First-principles data

compound & system & method & remark & absolute IR intensity A per cell (E-field perpendicular to the surface) [km/mol] \\
\hline
α-cristobalite SiO2(101) surface with 4.9 single silanol groups per nm² & band of the O-H stretch of weakly hydrogen-bonded OH bonded to Si (2 modes per cell) at the reacting site after the step O-SiMe3* + HfCl4 → O-HfCl3* + SiMe3Cl (earlier: SiMe3(NMe2) binds at O-H and loses NMe2 as HNMe2), 1.6 nm² cell & r2SCAN+rVV10 & not checked against measurements; the product may have lower forms & 83 \\